formula & system & functional & remark & log10 of the zero-point-corrected reverse rate per second (at 125 °C) & log10 of the zero-point-corrected reverse rate per second (at 400 °C) \\
\hline
O-vacancy defect close to the Al$_{2}$O$_{3}$-on-GaSb(001) interface (GaSb termination: Ga) & 0.2 Å into the amorphous Al2O3 from interface 1, the upper cation-terminated (001) face of GaSb against Al2O3, total charge +1, reaction: H in the O vacancy → the vacancy + H on a nearby anion & HSE06 + transition-state theory with a kT/h prefactor & one path at one site in one model; the products have a lower arrangement; not checked against measurements & 5.8 & 8.9 \\
a Si dangling bond (backed by three Si) near the interface of SiO2 on Si(001) (model 3) & 0.8 Å into the Si from interface 2, total charge 0, reaction: Si• + NH3 → Si-NH2 + H & LC-ωPBE + transition-state theory with a kT/h prefactor & one path at one site in one model; the bonds that change differ from those named; the released atom ends up bonded, not free; the products have a lower arrangement; not checked against measurements & 4.1 & 7.9 \\
near-interface Ge dangling bond with two Si and one Ge back-bonds at SiO$_{2}$ on strain-relaxed Si$_{0.25}$Ge$_{0.75}$(001) & 0.9 Å into the Si0.25Ge0.75 from interface 1, total charge 0, reaction: Ge-H + H′2 → Ge-H′ + HH′ & r2SCAN + transition-state theory with a kT/h prefactor & one path at one site in one model; the products have a lower arrangement; the same calculation in HSE06 missed its lab check & -14.4 & -3.0 \\
a Si dangling bond (backed by three C) near the interface of SiO2 on 4H-SiC(1-100) & 0.2 Å into the 4H-SiC from interface 1, total charge 0, reaction: Si• + H2O → Si-OH + H & RPBE + transition-state theory with a kT/h prefactor & one path at one site in one model; the products have a lower arrangement; not checked against measurements & 8.3 & 10.4 \\
SiO$_{2}$ on pseudomorphic Si$_{0.5}$Ge$_{0.5}$(001) with the in-plane lattice constant of Si & Si dangling bond (backed by two Si and one Ge, a centre of the Pb family) near the interface, 0.9 Å into the Si0.5Ge0.5 from interface 1, total charge 0, reaction: Si-H + H2O → Si-OH + H2 & RPBE + transition-state theory with a kT/h prefactor & one path at one site in one model; not checked against measurements & -8.9 & 0.2 \\
As dangling bond with one As, one Ga and one In back-bond near the Al$_{2}$O$_{3}$/As-terminated In$_{0.5}$Ga$_{0.5}$As(001) interface & 1.4 Å into the In0.5Ga0.5As from interface 2, the lower As-terminated (001) face of In0.5Ga0.5As against Al2O3, total charge 0, reaction: As-H + H2O → As-OH + H2 & RPBE + transition-state theory with a kT/h prefactor & one path at one site in one model; an end point may not be fully relaxed; may include a change elsewhere in the stack; more than one step, with one saddle converged; not checked against measurements & 6.9 & 9.6 \\
near-interface Si dangling bond (back bonds: 2 Si, 1 O) in HfSiO$_{4}$ on Si(001) & 0.7 Å into the Si from interface 1, the upper (001) face of Si against HfSiO4, total charge 0, reaction: among the atoms of Si• + HCl, a step that breaks O-Hf and O-H and forms Si-H and Si-Cl & r2SCAN + transition-state theory with a kT/h prefactor & one path at one site in one model; a more direct path may be much lower; not checked against measurements & -2.1 & 4.2 \\
normal Si-Si bond near the interface between SiO$_{2}$ and Si$_{0.75}$Ge$_{0.25}$(001) strained to the Si lattice constant & 1.6 Å into the Si0.75Ge0.25 from interface 1, total charge 0, reaction: Si-Si + H2S → Si-SH + H-Si & HSE06 + transition-state theory with a kT/h prefactor & one path at one site in one model; an end point may not be fully relaxed; more than one step, with one saddle converged; the products have a lower arrangement; not checked against measurements & -0.5 & 5.2 \\